DFT results

When one Mg atom on free-standing monolayer 1H-WSe2 with one W vacancy is calculated with RPBE on r2SCAN+rVV10 geometries (remark: the same calculation in r2SCAN+rVV10 missed its lab check), the binding energy (at its deepest site, against the free atom, positive if bound) is 3.80 eV and the energy relative to an adatom on the pristine sheet (at its deepest site) is -3.85 eV.

We ran HSE06+rVV10 on r2SCAN+rVV10 geometries on lone nickel adatom on suspended monolayer graphene with a subnanometre pore of one missing C6 ring, its 6 rim atoms replaced by nitrogen (remark: the same calculation in r2SCAN+rVV10 missed its lab check) and found that its binding energy (at its deepest site, against the free atom, positive if bound) is 4.12 eV and its energy relative to an adatom on the pristine sheet (at its deepest site) is -3.55 eV.

When one Ga atom on a free-standing 1H-MoS₂ sheet missing one complete MoS_6 trigonal prism is calculated with RPBE on r2SCAN+rVV10 geometries (remark: the same calculation in r2SCAN+rVV10 missed its lab check; the empty opening is metastable), the binding energy (at its deepest site, against the free atom, positive if bound) is 5.45 eV and the energy relative to an adatom on the pristine sheet (at its deepest site) is -4.69 eV.

We ran RPBE on rescaled r2SCAN geometries on the N-S pair (interstitial N and S on Cu's site) in Cu (space group Fm-3m) (108-site supercell, 3.97 Å apart, sharing 1 host neighbour, N beside 6 Cu) (remark: not checked against measurements; may not be converged with the k-mesh) and found that its binding energy (positive if they attract) is -0.023 eV.

When one Sb atom on a free-standing 1H-TaS₂ monolayer with a top-bottom S vacancy pair at the closest possible separation is calculated with r2SCAN+rVV10 on rev-vdW-DF2 geometries (remark: this method missed its lab check; noisy, as this method makes the sheet falsely magnetic), the binding energy (at its deepest site, against the free atom, positive if bound) is 3.06 eV, the energy relative to the free atom (at the transition state for passing through) is -2.30 eV, the energy relative to an adatom on the pristine sheet (at its deepest site) is -1.25 eV and the energy relative to an adatom on the pristine sheet (at the transition state for passing through) is -0.49 eV.

We ran RPBE on r2SCAN+rVV10 geometries on one Ca atom on a free-standing trigonal-prismatic (1H) MoS₂ monolayer missing one S atom from its upper face (remark: the same calculation in r2SCAN+rVV10 missed its lab check) and found that its binding energy (at its deepest site, against the free atom, positive if bound) is 3.08 eV and its energy relative to an adatom on the pristine sheet (at its deepest site) is -2.33 eV.

We ran RPBE on r2SCAN+rVV10 geometries on single Rh atom on free-standing ML 1H-WS₂ with a pair of nearest-neighbour vacant S columns (remark: the same calculation in r2SCAN+rVV10 missed its lab check) and found that its binding energy (at its deepest site, against the free atom, positive if bound) is 4.07 eV, its energy relative to the free atom (at the transition state for passing through) is -1.56 eV, its energy relative to an adatom on the pristine sheet (at its deepest site) is -2.03 eV and its energy relative to an adatom on the pristine sheet (at the transition state for passing through) is 0.49 eV.

When single Mg atom on suspended single-layer 1T-ZrS₂ with one V_S in the top face is calculated with r2SCAN+rVV10 (remark: this method missed its lab check; a site away from the opening is lower), the binding energy (at its deepest site, against the free atom, positive if bound) is 1.81 eV, the energy relative to bulk Mg (at its deepest site) is 0.00 eV and the energy relative to an adatom on the pristine sheet (at its deepest site) is 0.19 eV.

When single Zr atom on suspended graphene with a hexavacancy (one C6 ring missing) whose 6 rim atoms are each saturated with one H is calculated with rev-vdW-DF2 on r2SCAN+rVV10 geometries (remark: the same calculation in r2SCAN+rVV10 missed its lab check; a site away from the opening is lower), the binding energy (at its deepest site, against the free atom, positive if bound) is 2.55 eV and the energy relative to an adatom on the pristine sheet (at its deepest site) is -0.40 eV.

When one Hf atom on free-standing pristine monolayer 1T-PtS2 is calculated with rev-vdW-DF2 on r2SCAN+rVV10 geometries (remark: the same calculation in r2SCAN+rVV10 missed its lab check), the binding energy (at its deepest site, against the free atom, positive if bound) is 8.05 eV and the energy relative to the free atom (at the transition state for passing through) is -5.15 eV.

We ran rev-vdW-DF2 on r2SCAN+rVV10 geometries on one Sn atom on a free-standing trigonal-prismatic (1H) MoSe₂ monolayer missing one Se atom from its upper face (remark: the same calculation in r2SCAN+rVV10 missed its lab check) and found that its binding energy (at its deepest site, against the free atom, positive if bound) is 3.40 eV, its energy relative to the free atom (at the transition state for passing through) is 2.27 eV, its energy relative to an adatom on the pristine sheet (at its deepest site) is -2.29 eV and its energy relative to an adatom on the pristine sheet (at the transition state for passing through) is 3.38 eV.

When single Ga atom on freestanding monolayer 1H-WSe₂ with a V_W defect is calculated with RPBE on r2SCAN+rVV10 geometries (remark: the same calculation in r2SCAN+rVV10 missed its lab check), the binding energy (at its deepest site, against the free atom, positive if bound) is 3.59 eV and the energy relative to an adatom on the pristine sheet (at its deepest site) is -3.40 eV.